DFT results

InGaPAs in R3m, +0.5% biaxial strain in the (0001) plane
functional: PET-OMat-S (machine-learned potential)
remark: without LO-TO splitting
highest phonon wavenumber at q = 0 (without LO–TO splitting): 325 1/cm